Computed values

Y6IrO12 (#148) by r2SCAN with the gap of HSE06, with independent particles -> film extinction coefficient at 193 nm 0.26, real part of the film's complex refractive index at 193 nm 2.45
Cd2Te3I4 (#164) by r2SCAN+D4 with the gap of HSE06, with independent particles -> film extinction coefficient at 193 nm 1.46, real part of the film's complex refractive index at 193 nm 1.93